{"compound": "CH3O(ads) layer on hex-MoSi2(10-11) (Si-term.)", "system": "1.07 nm² cell", "method": "r2SCAN+rVV10//rev-vdW-DF2", "remark": "not checked against measurements; the surface itself rearranges; at best metastable in rev-vdW-DF2", "average formation energy per adsorbate at a coverage of 9.4 nm⁻², relative to gas-phase CH4, H2O and H2 [eV]": 0.16}
{"compound": "the reaction Zr(N(CH3)2)2* → Zr(CH3NCH2)(N(CH3)2)* + H* on Si-terminated ZrSi2(021) (axes c < a < b)", "method": "rev-vdW-DF2", "remark": "this method puts whole depositions too far uphill", "reaction energy at infinite separation of the adsorbed species [eV]": -0.25}
{"compound": "the reaction CH3CHCH3* → CH3CHCH2* + H* on Si-terminated C54-TiSi2(111)", "method": "rev-vdW-DF2", "remark": "this method missed its lab check", "energy barrier for the surface reaction from the adsorbed initial state [eV]": 1.34}
{"compound": "regular Si-O bond near the interface of SiO2 on the polar faces of 4H-SiC", "system": "0.1 Å into the amorphous SiO2 from interface 1, the Si face, (0001), of 4H-SiC against SiO2, total charge 0, reaction: Si-O + H2O → Si-OH + H-O", "method": "r2SCAN+rVV10 + transition-state theory with a kT/h prefactor", "remark": "one path at one site in one model; the bonds that change differ from those named; more than one step, with one saddle converged; not checked against measurements", "lg(k_f/s⁻¹), ZPE-corrected, at 125 °C": -53.2, "lg(k_f/s⁻¹), ZPE-corrected, at 400 °C": -25.9, "base-10 logarithm of the reverse rate constant (s⁻¹) including zero-point energy at 125 °C": 10.6, "base-10 logarithm of the reverse rate constant (s⁻¹) including zero-point energy at 400 °C": 11.8}
{"compound": "amorphous Ga-Zn mixed oxide with a molar Ga-to-Zn ratio of 1:5", "system": "O atom (bonded to 4 Zn; 2.96 Å from the defect) at interstitial H (charge -1; as H on metal; nearest metals Zn at 1.6 Å, Zn at 2.7 Å, Zn at 2.8 Å, Zn at 3.0 Å and Zn at 3.2 Å)", "method": "HSE06 on r2SCAN geometries", "remark": "such values missed their lab check; a learned potential made the glass; usually not the lowest form at this charge; includes a lasting rearrangement of the glass", "¹⁷O quadrupolar coupling constant C_Q [MHz]": -1.35}
{"compound": "AlF* + H* → Al* + HF* on the Al-terminated Al3Ti(110) surface", "method": "RPBE//rev-vdW-DF2", "remark": "this method puts whole depositions too far uphill", "reaction energy at infinite separation of the adsorbed species [eV]": 1.47}
{"compound": "h-BN-like Ga0.75Sc0.25N with 2.08% Gd substitution on the cation sublattice, layers constrained to be planar", "system": "stress-free, one quasi-random Ga35Sc12GdN48 cell", "method": "DFT-PBEsol", "remark": "not checked against measurements", "a [Å]": 3.434, "c-axis lattice parameter [Å]": 4.575}
{"compound": "bare Cu(111)", "system": "C atom (bonded to H and 2 C, and to Cu of the surface; one of 2 alike) of intact adsorbed MgCp2, coverage 1.14 per nm²", "method": "r2SCAN ΔSCF on r2SCAN+rVV10 geometries", "remark": "its lab check passed, but had no case like this; partly dissociated, with a bond stretched by over 18%; at best metastable, as a reacted form is lower", "C 1s BE (vs. E_F, one-point calibration to experiment) [eV]": 283.77}
{"compound": "H adsorbed on the Al/Ni-terminated (110) surface of NiAl with 4.3 preadsorbed I atoms per nm²", "system": "0.94 nm² cell", "method": "optB88-vdW//rev-vdW-DF2", "remark": "the same calculation in rev-vdW-DF2 missed its lab check on clean surfaces", "ΔE_f (vs. H2(g)) [eV]": -0.09, "shift in adsorption energy vs. the clean surface (positive if weaker) [eV]": 0.16}
{"compound": "interstitial hydrogen in amorphous indium gallium zinc oxide (In:Ga:Zn = 2:2:1)", "system": "168-atom sample no. 3, Fermi level at the conduction band minimum, against ½H2", "method": "DFT-HSE06", "remark": "a learned potential made the glass; the activation energy is too high, to judge by measurements", "E_form,min + E_mig (long-range), charge +1 [eV]": 0.29}
{"compound": "Re", "space_group": "P63/mmc", "system": "Ru on Re's site", "method": "RPBE on r2SCAN geometries", "remark": "not checked against measurements", "Ru defect formation energy (reference: elemental bulk Ru) [eV]": -0.20}
{"compound": "gaseous Li(allyl)", "system": "name: (allyl)lithium", "method": "B2GP-PLYP-D3(BJ)//ωB97X-D3(BJ)", "remark": "not checked against measurements; more diffuse functions might bind the anion more", "adiabatic electron affinity EA_ad [eV]": 0.18, "vertical electron detachment energy of the anion [eV]": 0.18}
{"compound": "stepped Si(001)-(2×1) with rebonded SB steps, H-terminated except at the reaction site", "system": "reaction B(CH3)3(g) → B(CH3)2* + CH3* (dissociative adsorption) at two neighbouring rebonded atoms at a step's foot (bare Si and bare Si), 4.73 nm² cell", "method": "transition-state theory on r2SCAN+rVV10", "remark": "this method missed its lab check on barriers", "log10 r (r in s⁻¹ per free site), from the gas phase at 1 Torr and 400 °C": 2.6, "log10 r (r in s⁻¹ per free site), from the gas phase at 1 Torr and 600 °C": 2.1, "log10 r (r in s⁻¹ per free site), from the gas phase at 1 Torr and 800 °C": 1.8, "log10 r (r in s⁻¹ per free site), from the gas phase at 1 Torr and 1000 °C": 1.6, "log10 k (s⁻¹) for barrier crossing from the adsorbed state, 400 °C": 11.0, "log10 k (s⁻¹) for barrier crossing from the adsorbed state, 600 °C": 11.4}
{"compound": "(allyl)(cyclopentadienyl)palladium adsorbed on hydroxylated α-Al2O3(0001), with 15.3 bridging OH per nm²", "system": "coverage 0.73 per nm², intact", "method": "HSE06-D3//r2SCAN+rVV10", "remark": "not checked against measurements", "adsorption energy E_ads (negative = exothermic) [eV]": -0.98}
{"compound": "amorphous InGaZnO4 (a-InGaZnO4)", "system": "O atom (bonded to 2 In, 1 Ga and 1 Zn; 3.14 Å from the defect) at an O vacancy (charge 0; the missing O was bonded to 2 In, 1 Ga and 1 Zn; nearest metals In at 2.0 Å, In at 2.1 Å, Ga at 2.4 Å, Zn at 2.4 Å and In at 3.2 Å)", "method": "DFT-r2SCAN", "remark": "such values missed their lab check; a learned potential made the glass", "¹⁷O quadrupolar coupling constant C_Q [MHz]": 2.72, "EFG tensor asymmetry": 0.50}
{"compound": "wurtzite-type Al0.67Sc0.33N(0001) capacitor with Ti-terminated TiN(111) electrodes at zero bias", "system": "16 cation planes thick, ordered alloy with zigzag chains of the rarer cation, rock-salt TiN strained to fit the film, abrupt single-domain model", "method": "PBEsol on r2SCAN+rVV10 geometries", "remark": "not checked against measurements; the electrode is strained by up to 5.6%", "out-of-plane electric field E_film (negative if opposed to the polarization P) [MV/cm]": 2.6}
{"compound": "amorphous phase of In-Ga-Zn-O with 1:3:6 cation stoichiometry", "system": "O atom (bonded to 4 Zn; 3.24 Å from the defect) at an O vacancy holding two H (charge +2; as one H on metal and a hydroxyl; the missing O was bonded to 1 Ga and 3 Zn; nearest metals Ga at 1.8 Å, Zn at 2.1 Å, Zn at 2.3 Å, Zn at 2.8 Å and Zn at 3.3 Å)", "method": "DFT-r2SCAN", "remark": "such values missed their lab check; a learned potential made the glass; the structure isn't a minimum in HSE06", "¹⁷O quadrupolar coupling constant C_Q [MHz]": -2.35, "EFG tensor asymmetry": 0.39}
{"compound": "clean TiN(100)", "system": "surface Ti atom (bonded to 5 N, and to Cl of the adsorbate; 0.1 Å above the adsorbate-free surface's top heavy atom) beside reacted HCl (split into Cl (on Ti) and H (on Ti)), coverage 0.86 per nm²", "method": "r2SCAN+rVV10", "remark": "other products may be lower", "length of the shortest titanium–nitrogen bond [Å]": 2.13, "longest Ti–N bond [Å]": 2.20, "titanium–chlorine bond distance to the adsorbate [Å]": 2.33}
{"compound": "Au2YSi2", "space_group": "I4/mmm, No. 139", "system": "r2SCAN structure", "method": "PBEsol + Boltzmann transport with a constant mean free path", "remark": "the same calculation in r2SCAN missed its lab check", "weak-field ordinary Hall coefficient at 295 K with the magnetic field along the a axis [×10⁻¹⁰ m³/C]": 3.56, "low-field ordinary R_H (295 K, H ∥ c) [×10⁻¹⁰ m³/C]": 2.67, "ordinary Hall coefficient R_0 in the weak-field limit at 295 K, averaged over directions (negative for electron-like carriers) [×10⁻¹⁰ m³/C]": 3.26}
{"compound": "amorphous In-Zn mixed oxide with a molar In-to-Zn ratio of 1:3", "system": "O atom (bonded to 4 Zn; 3.17 Å from the defect) at interstitial H (charge -1; as a hydroxyl; nearest metals In at 2.3 Å, Zn at 2.4 Å, Zn at 2.6 Å, In at 2.7 Å and Zn at 2.7 Å)", "method": "DFT-r2SCAN", "remark": "such values missed their lab check; a learned potential made the glass; it may ionize in a larger cell; metals trap two of the electrons, and in HSE06 such forms are almost never as stable as charge +1", "¹⁷O quadrupolar coupling constant C_Q [MHz]": -1.46, "EFG tensor asymmetry": 0.42}
{"compound": "c-boron nitride", "system": "nitrogen-site silicon, charge +2, 3 unpaired electrons, no free-carrier scattering, 1e20 defects/cm³", "method": "HSE06 (partly with r2SCAN force constants) + T-matrix and Boltzmann transport", "remark": "the same calculation in r2SCAN missed its lab check on dopants that give free carriers; the defect's scattering is probably a little low; leaves out scattering by the defect's spin or reorientation; from a small supercell, whose images affect the defect strongly", "κ_L (300 K, boundary MFP 20 nm) [W/m·K]": 55.4, "κ_L (300 K, boundary MFP 100 nm) [W/m·K]": 133, "κ_L (300 K, boundary MFP 1000 nm) [W/m·K]": 256}
{"compound": "the gas-phase ligand exchange GaF3 + AlCl3 → GaClF2 + AlCl2F", "method": "ωB97X-D3(BJ)", "length of the first reactant's gallium–fluorine bond undergoing reaction [Å]": 1.73, "Mayer bond order of the first reactant's reacting gallium–fluorine bond": 1.06, "Hirshfeld stockholder charge of the first reactant's gallium atom [e]": 0.83, "d(Al–Cl) of the reacting bond in the second reactant [Å]": 2.07, "MBO of the reacting Al–Cl bond in reactant 2": 1.27, "Hirshfeld charge of the aluminum atom in the second reactant [e]": 0.54}
{"compound": "antipolar orthorhombic (Pbca) ZrO2 with Si on 12.5% of the cation sites", "system": "stress-free, one quasi-random Zr28Si4O64 cell", "method": "DFT-r2SCAN", "remark": "not checked against measurements", "min(a_pc, b_pc, c_pc) [Å]": 5.034, "intermediate pseudo-cubic cell parameter [Å]": 5.103, "largest pseudocubic lattice parameter [Å]": 5.178}
{"compound": "Al2PtLi", "space_group": "Fm-3m, No. 225", "method": "PBEsol + Boltzmann transport with electron-phonon scattering", "remark": "the same calculation in r2SCAN missed its lab check", "electron-phonon resistivity ρ_e-ph at T = 295 K [μΩ cm]": 6.25, "electron mean free path λ at 295 K, from the ρλ product and the phonon-limited resistivity [nm]": 17.0}
{"compound": "gas-phase dissociative ionization e⁻ + AlEtCl2 → AlCl2 + C2H5⁺ + 2 e⁻", "method": "B2GP-PLYP-D3(BJ)//ωB97X-D3(BJ)", "remark": "not checked against measurements", "E_th (thermochemical, 0 K) [eV]": 11.36}
{"compound": "bare (110) face of molybdenum", "system": "reaction Ru(EtCp)2 → C14H17Ru* + H* (by C-H scission; Ru(EtCp)2 = bis(ethylcyclopentadienyl)ruthenium) at a full inhibitor layer of acetylacetone (enol) (bound by Hacac → C5H7O2* + ½ H2; 3.3 per nm²), less one molecule per cell,, 1.54 nm² cell, gas at 10 Pa", "method": "transition-state theory on rev-vdW-DF2//r2SCAN+rVV10", "remark": "not checked against measurements; an unconfirmed saddle; assumes that the H is carried off; with estimated vibrations", "common logarithm of the net per-site reaction rate in s⁻¹ at 150 °C, competition from other reactions ignored": -10.2, "common logarithm of the net per-site reaction rate in s⁻¹ at 250 °C, competition from other reactions ignored": -8.6, "common logarithm of the net per-site reaction rate in s⁻¹ at 350 °C, competition from other reactions ignored": -7.4}
{"compound": "reaction SeOCl(g) + e⁻ → SeO⁻(g) + Cl(g)", "method": "CCSD(T)//ωB97X-D3(BJ)", "remark": "not checked against measurements", "E_th (thermochemical, 0 K) [eV]": 0.81}
{"compound": "wet-etch step in which aqueous H3O⁺ hydrolyzes the Si-C bond of a Si(CH2SiH3)(OH)2-CH2SiH3 cluster representing SiC or SiCO", "system": "3 further explicit waters, etchant at 1 mol/L, direct path with no adduct", "method": "PBE0-D3(BJ)/SMD//B3LYP-D4", "remark": "this method missed its lab check; no saddle was found, so a constrained structure stands in for it; probably too high, as the hydronium must stay beside the bond", "Gibbs energy of the second transition state relative to the separated reactants (Si-O forms and Si-C breaks, 25 °C) [kJ/mol]": 152.9}
{"compound": "amorphous phase of In-Ga-Zn-O with 4:2:3 cation stoichiometry", "system": "O atom (neighbours In at 2.16 Å (which has 5 O), In at 2.17 Å (6 O), In at 2.20 Å (6 O), In at 2.26 Å (6 O)), defect-free, quenched sample 2, 1 eV broadening, energy scale calibrated to ZnO's measured peak", "method": "r2SCAN with half a core hole", "remark": "such values missed their lab check; a learned potential made the glass", "rising-edge energy at 0.25 Mb in the O K-edge absorption spectrum [eV]": 531.39, "centre of gravity of the oxygen K-edge X-ray absorption spectrum over 528–548 eV [eV]": 538.57, "X-ray absorption peak energy E_p (O K edge, 1st of 2 peaks) [eV]": 533.4, "hν at the 2nd of 2 O K-edge absorption maxima [eV]": 538.5}
{"compound": "SrHfO3 (perovskite)", "system": "(001) film at -1% biaxial strain, space group P21/m, pseudocubic axes a ≤ b, single domain at 0 K and fixed strain", "method": "r2SCAN+rVV10 with its own Born charges and ε∞", "remark": "not checked against measurements", "static dielectric tensor component ε_aa": 23.4, "zero-frequency dielectric constant for E ∥ b": 24.7, "c-axis static dielectric constant": 28.1}
{"compound": "non-polar orthorhombic (Pbcn) Hf0.5Zr0.5O2 with Ti on 6.25% of the cation sites", "system": "clamped to the polar phase's (001) plane at 0% biaxial strain, in its own lowest orientation, one quasi-random Hf15Zr15Ti2O64 cell", "method": "HSE06 on r2SCAN+rVV10 geometries", "remark": "not checked against measurements", "computed E_g (counting any defect levels) [eV]": 5.12}
{"compound": "RuLaSi", "space_group": "P4/nmm, No. 129", "system": "r2SCAN structure", "method": "PBEsol + Boltzmann transport with a constant mean free path", "remark": "the same calculation in r2SCAN missed its lab check; a component's sign depends on the scattering that is assumed", "weak-field ordinary Hall coefficient at 295 K with the magnetic field along the a axis [×10⁻¹⁰ m³/C]": 0.428, "low-field ordinary R_H (295 K, H ∥ c) [×10⁻¹⁰ m³/C]": 2.90, "ordinary Hall coefficient R_0 in the weak-field limit at 295 K, averaged over directions (negative for electron-like carriers) [×10⁻¹⁰ m³/C]": 1.25}